First-principles data

PBEsol on rescaled r2SCAN geometries gives an added hydrogen atom in amorphous Ru₃₇Ta₃₇N₂₆ (single configuration, highest saddle point along the easiest infinite (percolating) pathway, Ru/Ta/Ta neighbours at 1.67/1.78/1.81 Å, no zero-point correction) (remark: not checked against measurements; for H in metallic glasses such barriers are mostly above the measured ones; a learned potential made the glass) an activation energy of permeation (per atom, from H2 gas) of 0.30 eV and an activation energy of diffusion of 0.64 eV.
DD-PBE0 on HSE06 geometries gives the complex formed by a substitutional Ge impurity at the Zr site and a substitutional Ta impurity at the Zr site (Ge_Zr–Ta_Zr) in monoclinic ZrO₂ in P2₁/c, monoclinic (charge 0, spin 1/2, about C1 symmetry, nucleus: O with 1 Ta at 2.07 Å and 2 Zr at 2.12 to 2.20 Å, 2.61 Å from the atom with the most spin) (remark: this charge is never the stable one) an isotropic ¹⁷O hyperfine coupling a of -48.6 MHz, an axial ¹⁷O hyperfine coupling b (A∥ = a + 2b) of -7.44 MHz, a quadrupole coupling eQVzz/h of ¹⁷O of -1.36 MHz and a net spin on the atom (in its Voronoi cell) of 0.061 electrons.
PBEsol predicts that the band of the antisymmetric deformation of CH3 bonded to C (the lower in wavenumber of 2 such; one mode per cell) at the reacting site after the step AlMe2(OiPr) → AlMe(OiPr)* + Me* on pristine Ru(0001) slab (1.0 nm² surface cell) (remark: not checked against measurements; the product may have lower forms) has an infrared intensity (per cell, field normal to the surface) of 0.4 km/mol.
ωB97X-D3(BJ) predicts that the transition state of the gas-phase protolysis Ti(N(CH3)2)2Cl2 + HI → Ti(N(CH3)2)Cl2I + HN(CH3)2 (reaction path with spin multiplicity 1) has a magnitude of the imaginary frequency of 387 cm-1 and a total Hirshfeld charge on the first reactant's atoms of 0.18 e.
LDA gives tetragonal (P42/nmc) HfO2 with Ca on 3.12% of the cation sites, compensating vacancies on 1.56% of the O sites and uncompensated vacancies on 1.56% of the O sites (stress-free, one quasi-random Hf31CaO62 cell) (remark: the same calculation in r2SCAN+rVV10 missed its lab check; the tetragonal cell is distorted, and is tetragonal only on average) a mean static permittivity (at fixed strain) of 33.9, a lowest principal static permittivity (at fixed strain) of 21.8, a middle principal static permittivity (at fixed strain) of 35.2 and a highest principal static permittivity (at fixed strain) of 44.8.
r2SCAN ΔSCF on r2SCAN+rVV10 geometries gives a Si atom (bonded to N and 3 C) of intact adsorbed SiMe3(NH2) on pristine copper (111) substrate (1.14 nm⁻² coverage) (remark: not checked against measurements) an initial-state part of the Si 2p3/2 shift (relative to Si bonded to N and 3 C in gaseous SiMe3(NH2), after adding the adsorbate-free surface's work function) of 1.71 eV.
PBEsol gives S-substituted polar orthorhombic Hf₀.₅Zr₀.₅O₂ (Pca2_1) with S on 6.25% of the anion sites (zero external stress, one special quasi-random Hf₁₆Zr₁₆O₆₀S₄ cell, domain-wall-free switching with interchange of the spacer and polar layers) (remark: the same calculation in r2SCAN+rVV10 missed its lab check; real films switch at far lower fields) an intrinsic coercive field from the path's steepest slope (forward) of 20.5 MV/cm and an intrinsic coercive field from the path's steepest slope (backward) of 8.1 MV/cm.
r²SCAN predicts that an O atom (bonded to 3 Ga; 3.45 Å from the defect) at an O vacancy (charge +2; the missing O was bonded to 4 Ga; nearest metals Ga at 2.0 Å, Ga at 2.1 Å, Ga at 2.3 Å, Ga at 2.4 Å and Ga at 3.6 Å) in amorphous GaZnO_x (Ga/Zn = 5/1) (remark: such values missed their lab check; a learned potential made the glass) has a quadrupole coupling C_Q of ¹⁷O of 5.44 MHz and a field-gradient asymmetry η of 0.50.
r2SCAN on r2SCAN+rVV10 geometries predicts that a surface N atom (bonded to 2 H and Al, and to Al of the adsorbate; donating 2 H bonds to N; 0.1 Å above the adsorbate-free surface's top heavy atom) beside intact adsorbed AlMe3 on AlN(10-10), with one NH2 on each top Al and one H on each top N (coverage 1.08 per nm²) has a Bader charge of N (ground state) of -1.70 e and a Bader charge of N (with the core hole, counting its charge) of -1.48 e.
HSE06 (partly with r2SCAN force constants) + T-matrix predicts that a substitutional Pb impurity at the C site (Pb_C) in 3C-SiC in F4̄3m, cubic (charge state +3, 3 unpaired electrons) (remark: not checked against measurements; the defect's scattering is probably a little low; a charged defect's resonance can depend on the cell's size; leaves out scattering by the defect's spin or reorientation; from a small supercell, whose images affect the defect strongly) has a lowest resonant phonon-scattering frequency (sharp or broad, from the scattering phase shifts) of 2.4 THz.
PBE0-D3(BJ)//ωB97X-D3(BJ) predicts that the gas-phase silylation TaH3Cp2 + SiH4 → TaH3(SiH3)Cp + CpH (remark: not checked against measurements) has a reaction enthalpy at 298 K of 257.6 kJ/mol.
PBEsol on HSE06 geometries gives Mg on Al's site next to Mg on Al's site in α-Al2O3 in R-3c (charge -1, spin 1/2, about C1 symmetry, nucleus: Mg with 6 O at 1.91 to 2.29 Å, part of the defect, 2.29 Å from the atom with the most spin) a quadrupole coupling eQVzz/h of ²⁵Mg of 7.08 MHz and a net spin on the atom (in its Voronoi cell) of 0.003 electrons.
r²SCAN gives the 13 O atoms (those within 4 Å of the defect) at an O vacancy holding one H (charge +1; as H on metal; the missing O was bonded to 2 In and 2 Zn; nearest metals Zn at 2.0 Å, In at 2.1 Å, Zn at 2.1 Å, In at 2.5 Å and Zn at 2.9 Å) in amorphous InZnO_x (In/Zn = 1/2) (remark: not checked against measurements; a learned potential made the glass; without the cell's charged background, about 0.2 eV higher per unit of positive charge) a mean initial-state O 1s binding-energy shift (relative to the same atoms without the defect) of 0.04 eV.
HSE06 on r2SCAN+rVV10 geometries predicts that wurtzite Al0.75Sc0.25N with Si on 6.25% of the cation sites and compensating vacancies on 2.08% of the cation sites ((0001) film at -1% biaxial strain, one quasi-random Al32Sc12Si3N48 cell, uniform polarization reversal through the layered hexagonal structure) has a theoretical band gap (at the transition state) of 3.1 eV.
LAK on r2SCAN geometries gives an O atom (bonded to 2 In and 1 Zn; 2.85 Å from the defect) at an O vacancy (charge +2; the missing O was bonded to 3 In and 1 Zn; nearest metals Zn at 2.1 Å, In at 2.4 Å, In at 2.5 Å, In at 3.0 Å and Zn at 3.7 Å) in amorphous InZnO_x (In/Zn = 2/1) (remark: such values missed their lab check; a learned potential made the glass; includes a lasting rearrangement of the glass) a quadrupole coupling C_Q of ¹⁷O of 5.59 MHz.
HSE06 gives a regular As-As bond with added NH near the interface of Al2O3 on As-terminated GaAs(001) (top interface Al₂O₃/GaAs(001) with As termination, no. 1, 1.0 Å on the GaAs side) (remark: one site in one model; the passivant doesn't stay bonded at the defect; the defect moves or rebonds away from this site) a net spin moment (charge state 0) of 0.00 μB.
PBEsol ΔSCF on r2SCAN+rVV10 geometries predicts that an O atom (bonded to H and C, and to Hf of the surface; accepting an H bond from N, donating an H bond to O) of intact adsorbed EtOH on aminated (001)-oriented monoclinic HfO₂ with surface densities of 3.8 nm⁻² for bridging NH₂ and 3.8 nm⁻² for bridging OH (0.95 nm⁻² coverage) (remark: its lab check passed, but had no case like this; the surface is metastable, as it has a lower form) has a core-level O 1s binding energy (from the vacuum level of the adsorbate-free surface, calibrated to one measured line) of 537.93 eV and a core-level O 1s binding-energy shift (relative to the substrate's own line) of 3.11 eV.
ωB97M-V//r2SCAN+rVV10 gives the ligand transfer F* + HCOOH → HCOO* + HF, which hands HCOO to a top Zr atom (originally bonded to 6 F) on β-ZrF₄(100) surface (1.54 nm² supercell) (remark: not checked against measurements; the product has a lower form) a reaction energy (from the separated reactants to the separated products) of 0.52 eV and a desorption energy of the gaseous product of 0.83 eV.
r2SCAN + transition-state theory predicts that an O vacancy holding one H in amorphous InGaZnO4 (mean over sites) (remark: a learned potential made the glass; not checked against measurements; in r2SCAN it would probably ionise first at some sites) has a log10 of the lowest-barrier hop's rate per second (charge +1, H moves among the metals, at 100 °C) of -10.9, a log10 of the lowest-barrier hop's rate per second (charge +1, H moves among the metals, at 250 °C) of -4.0 and a log10 of the lowest-barrier hop's rate per second (charge +1, H moves among the metals, at 400 °C) of -0.1.
LAK on r2SCAN+rVV10 geometries gives 2H-MoS2 (P63/mmc) with Ta on 3.12% of the Mo sites (5.8×10²⁰ cm⁻³) (bulk layered crystal, periodic array of neutral dopants, at the undoped r2SCAN+rVV10 lattice, no spin-orbit coupling) (remark: not checked against measurements) a Fermi level below the valence band edge of 0.296 eV and a Fermi level below the conduction band edge of 1.338 eV.
r²SCAN predicts that the 14 non-hydroxyl O atoms (those within 4 Å of the defect) at interstitial H (charge +1; as a hydroxyl; nearest metals Ga at 2.4 Å, Ga at 2.5 Å, Ga at 2.5 Å, Ga at 2.6 Å and Ga at 3.0 Å) in amorphous Ga2O3 (remark: not checked against measurements; a learned potential made the glass; without the cell's charged background, about 0.2 eV higher per unit of positive charge) has a mean initial-state O 1s binding-energy shift (relative to the same atoms without the defect) of 0.11 eV.
r²SCAN gives polar o-ZrO₂ co-doped on the cation sublattice with Ba (6.25%) and Nb (12.5%) (zero external stress, single Zr₂₆Nb₄Ba₂O₆₄ SQS cell, concerted ferroelectric switching by O migration across the cation layers via Pbcm) (remark: the same calculation in r2SCAN+rVV10 missed its lab check; real films switch at far lower fields) an intrinsic coercive field from the path's steepest slope (forward) of 11.4 MV/cm and an intrinsic coercive field from the path's steepest slope (backward) of 15.0 MV/cm.
HSE06 predicts that O on Se's site in rock-salt PbSe in Fm-3m (with the pure elements as reservoirs) (remark: not checked against measurements) has a formation energy with Fermi level in mid gap of -0.06 eV, a most stable charge with Fermi level in mid gap of 0.00 e and a formation energy with Fermi level at valence band top (charge 0) of -0.06 eV.
ωB97X-V gives the transition state of the gas-phase ligand exchange CoCp2 + Al(CH3)3 → Co(CH3)Cp + Al(CH3)2Cp (spin doublet, elementary step 2 of 2) (remark: spin-contaminated) a magnitude of the imaginary frequency of 48 cm-1, a Co-Al distance (additional bond between the two reactants) of 2.64 Å, a Co-Al Mayer bond order (additional bond between the two reactants) of 0.27, a total Hirshfeld charge on the first reactant's atoms of 0.10 e and a net spin population on the first reactant's atoms of 1.04.
r2SCAN on r2SCAN+rVV10 geometries gives a C atom (bonded to 3 H and N; C-N 1.46 Å; one of 4 alike) of intact adsorbed Hf(NMe2)4 on hydroxylated w-ZnO(0001) with a bridging OH coverage of 5.6 nm⁻² (0.92 nm⁻² coverage) (remark: the slab has an unscreened polarization field; a bond of the surface opens) a Bader charge of C (ground state) of 0.33 e, a Bader charge of C (with the core hole, counting its charge) of -0.78 e, an adsorbate's gain of Bader electrons with the core hole (which overstates the charge transfer) of 0.15 and a range of the initial-state C 1s shifts over the like atoms (highest less lowest) of 0.08 eV.
rev-vdW-DF2 predicts that the transition state for diffusion of F into the W(110) surface (the most weakly bound atom of an adsorbed layer of 10.5 F atoms/nm² (6 per cell), with the others left on the surface, between its most stable site up to 2.15 Å deep and that 2.15 to 4.3 Å deep) (remark: the saddle leads to a state with another adatom moved) has a vibrational frequency of F in the fixed host (lower of two modes across the path) of 534 cm⁻¹ and a vibrational frequency of F in the fixed host (higher of two modes across the path) of 697 cm⁻¹.
HSE06 predicts that a substitutional Be impurity at the In site (Be_In) in cubic In₂O₃ (spin-1 defect with charge +1, at the indium site surrounded by 6 oxygen atoms at an average of 2.19 Å, symmetry close to C1) (remark: a lower, rearranged state exists) has a net spin on all the Be atoms of -0.01 electrons, a net spin on all the In atoms of -0.05 electrons and a net spin on all the O atoms of 2.05 electrons.
PBEsol predicts that the band of the antisymmetric Ti-O stretch of O bonded to Si and three Ti (2 modes per cell) at the reacting site after the step O-H* + SiMe3(NMe2) → O-SiMe3* + HNMe2 on O-terminated TiN(111) (a full O layer at the next N sites) with H on 1/3 of the O atoms (0.9 nm² surface cell) (remark: an idealized termination; the product may have lower forms) has a mean length of the stretching bonds of 2.167 Å.
r2SCAN+rVV10 predicts that the reaction NH2* + aniline → NHPh* + NH3 (surface group's replacement) on β-Si₃N₄(0001) slab with 6.0 NH₂ and 6.0 NH surface sites per nm² (cell area 1.50 nm²) has a change in the cell's outward dipole (after the step, with any gaseous product gone, from the surface before the step) of -0.23 e Å.
PBEsol ΔSCF on r2SCAN+rVV10 geometries predicts that an F atom (bonded to Ti of the surface) of reacted CF (split into C (on Si and Ti) and F (on Ti)) on bare C54-TiSi2(001) (coverage 0.64 per nm²) (remark: its lab check passed, but had no case like this; the thin slab distorts; the surface is metastable, as it has a lower form; other products may be lower) has a core-level F 1s binding energy (from the Fermi level, calibrated to one measured line) of 683.80 eV.
r²SCAN predicts that the C_i-N_i defect pair in AlRu in Pm3̄m, cubic (isostructural with CsCl, 108 atomic sites per supercell) has a C-N distance (in the most stable configuration found) of 4.21 Å.
RPBE on r2SCAN geometries gives Rh on Ti's site in TiB2 in P6/mmm (remark: not checked against measurements; may not be converged with the cell's size) a solution energy (against bulk Rh and bulk Ti) of 4.30 eV.